Simulation summary

When a C atom (bonded to H and 2 C; one of 5 alike) of intact adsorbed aniline on bare a-InGaZnO4 (areal coverage of 0.86 per square nanometer) is calculated with HSE06 ΔSCF on r2SCAN+rVV10 geometries (remark: its lab check passed, but had no case like this; one small patch, and a learned potential made the glass), the C 1s core-level binding energy (CLBE, from the surface's pre-adsorption vacuum level, aligned to one measured peak) is 290.95 eV.

We ran scalar-relativistic r2SCAN on an isolated Mg⁰–Cd⁰ atom pair (lowest electronic state found, unrestricted calculation) and found that its expectation value of S² at a separation of 1.1 Å is 2.05, its expectation value of S² at a separation of 1.2 Å is 2.01, its expectation value of S² at a separation of 1.3 Å is 2.01, its expectation value of S² at a separation of 1.4 Å is 2.01, its expectation value of S² at a separation of 1.5 Å is 2.01 and its expectation value of S² at a separation of 1.6 Å is 2.01.

We ran PBEsol on r2SCAN geometries on an added Al atom in a-Si2N2O (charge 0 e, most stable site in each amorphous cell, cell-averaged) (remark: not checked against measurements; a learned potential made the glass; charge or spin leaves the guest in some cells; the guest binds to a flaw of the glass in some cells; the glass settled further in some cells; this method may prefer other sites) and found that its solution energy referenced to bulk Al is 0.27 eV and its solution energy referenced to the isolated Al atom is -3.54 eV.

When the reaction [C5H8O2]H* + RuO4 → [C5H8O2]ORuO2(OH)* at a full inhibitor layer of pivalic acid (bound by tBuCOOH + OH* → C5H9O2* + H2O; 0.7 per nm²) on SiOCH, modeled as methylated amorphous SiO2 with 2.8 Si-CH3 and 1.4 OH per nm² (10 Pa gas pressure, 1.45 nm² cell) is calculated with transition-state theory on optB88-vdW//r2SCAN+rVV10 (remark: not checked against measurements; one patch of a glass that a learned potential made; the slab may have a lower form; with estimated vibrations), the activation energy for reaction out of the adsorbed state from the Arrhenius equation at 250 °C is 1.16 eV, the log k (base 10, k in s⁻¹) for the surface reaction from the adsorbed state at 250 °C is 0.4, the common logarithm of the rate coefficient for the reverse process (per second) at 250 °C is -2.2 and the decadic logarithm of the reaction probability per incident molecule at 250 °C is -9.3.

We ran PBEsol on the band of the Si-H stretch of SiH bonded to three Si (one mode per cell) at the reacting site after the step SbH3(g) → SbH2* + H* (at the two atoms of one dimer (bare Si and bare Si)) on clean Si(001)-2×1 (2.4 nm² cell) (remark: not checked against measurements; the product may have lower forms) and found that its out-of-plane IR intensity per cell is 8.8 km/mol.

When the gas-phase reaction Hf2F8 → 2 HfF4 is calculated with optB88-vdW//PBE0-D3(BJ) (remark: not checked against measurements), the ΔH_diss at 298 K is 81.6 kJ/mol.

When an O atom (bonded to 2 In and 2 Zn; 3.21 Å from the defect) (the higher in coupling of 2 such) at an O vacancy holding one H (charge +1; as H on metal; the missing O was bonded to 3 In and 1 Zn; nearest metals Zn at 1.8 Å, In at 2.2 Å, In at 2.3 Å, In at 2.5 Å and In at 3.6 Å) in a-InGaZnO (In:Ga:Zn = 5:1:3) is calculated with r2SCAN (remark: such values missed their lab check; a learned potential made the glass), the ¹⁷O NMR quadrupolar coupling parameter C_Q is 3.65 MHz and the asymmetry parameter of the nuclear quadrupole interaction is 0.50.

We ran B2GP-PLYP-D3(BJ)//ωB97X-D3(BJ) on gaseous Se(OH)(OMe) (name: hydroxo(methoxo)selenium) (remark: not checked against measurements) and found that its vertical ionisation energy (VIE) is 8.86 eV, its IE_ad is 8.39 eV, its AEA is 0.76 eV and its anion VDE is 2.80 eV.

When an ordered monolayer of the amine C18H39N (R-NH2 → RNH2*, R = octadecyl) on pristine anatase TiO2(101) is calculated with optB88-vdW on rev-vdW-DF2 geometries (remark: not checked against measurements; a small difference, which magnifies errors), the grafting energy per additional molecule between grafting densities of 2.58 and 3.45 nm⁻² (negative = favourable) is -3.2 eV and the grafting energy per additional molecule between grafting densities of 3.45 and 5.17 nm⁻² (negative = favourable) is -3.1 eV.

We ran PBE0-D3(BJ)//ωB97X-D3(BJ) on the gas-phase dissociative electron attachment e⁻ + GeMe2(SiH3) → GeMe2⁻ + SiH3 (remark: not checked against measurements) and found that its minimum energy thermochemically required for the reaction at 0 K is 1.43 eV.

We ran harmonic transition-state theory on optB88-vdW//rev-vdW-DF2 on the reaction Cu(hfac)(vtms)* → Cu(CF3C(O)CC(CF3)O)(vtms)* + H* on Al-terminated θ-CuAl2(001) precovered with 15.9 Al per nm² (1.83 nm² cell, hfac: hexafluoroacetylacetonate, vtms: vinyltrimethylsilane, SiC5H12) (remark: the same calculation in rev-vdW-DF2 missed its lab check on clean surfaces' barriers; the surface itself rearranges; a bond is so stretched that an adsorbate may be little more than its pieces; an adsorbed state may be short-lived; it may split as it lands; the barrier may be far too high, as the path may not begin at the reactant's lowest pose; may be too fast, as any rise to the separated fragments isn't counted) and found that its log10 of the forward rate constant in s⁻¹ at 200 °C is -12.9, its log10 of the forward rate constant in s⁻¹ at 300 °C is -8.2 and its log10 of the forward rate constant in s⁻¹ at 400 °C is -4.9.

When 2H Cu3Al martensite (cell chosen so that a < b) is calculated with PBEsol + Boltzmann transport (remark: the same calculation in r2SCAN missed its lab check), the ρph along the a axis at 373 K is 4.50 μΩ-cm, the ρph along the b axis at 373 K is 6.70 μΩ-cm, the electron-phonon resistivity at 373 K along [001] is 6.68 μΩ-cm and the ρph,avg at 373 K (average over directions) is 5.75 μΩ-cm.

We ran HSE06 on r2SCAN geometries on an O atom (bonded to 2 In and 1 Ga; 3.55 Å from the defect) at interstitial H (charge -1; as H on metal; nearest metals Zn at 1.6 Å, Zn at 1.9 Å, Zn at 2.6 Å, Ga at 2.8 Å and Zn at 3.2 Å) in amorphous In-Ga-Zn oxide (In:Ga:Zn = 1:1:2) (remark: such values missed their lab check; a learned potential made the glass; usually not the lowest form at this charge) and found that its ¹⁷O NMR quadrupolar coupling parameter C_Q is 6.04 MHz.

When a freestanding Hf0.5Zr0.5O2 membrane with (111) faces and 4 cation layers, derived from the polar oIII polymorph (Pca2_1) (polar axis along c, alternating Hf and Zr planes, 1 OH⁻ adsorbed on the positive surface and 1 H⁺ on the negative surface per 45 Å² cell) is calculated with PBEsol on r2SCAN+rVV10 geometries (remark: not checked against measurements; sensitive to the arrangement of H), the vacuum level on the side the polarization points toward minus that on the opposite side is 0.44 eV.

We ran HSE06 + Boltzmann transport with a constant relaxation time on α-tungsten monocarbide (r2SCAN-optimized geometry) (remark: the same calculation in r2SCAN missed its lab check on Hall coefficients for a constant mean free path) and found that its normal Hall coefficient at 295 K (low field along a, negative for n-type conduction) is 21.4 ×10⁻¹⁰ m³/C, its low-field ordinary Hall coeff. (295 K, B ∥ c, n-type negative) is 24.2 ×10⁻¹⁰ m³/C and its direction-averaged initial slope dρ_H/dB of the ordinary Hall resistivity at 295 K (negative if electron-like) is 22.3 ×10⁻¹⁰ m³/C.

When the reaction Ru(tmm)(CO)3* → Ru(tmm)(CO)2* + CO* on Ru(0001) precovered with 3.1 tmm per nm² (1.59 nm² cell, tmm: trimethylenemethane) is calculated with RPBE//rev-vdW-DF2 (remark: getting through the layer probably has a higher barrier; it binds differently on the clean surface; the clean surface's value is doubtful), the transition-state energy relative to that on the clean surface, both referenced to the gas phase is 4.80 eV.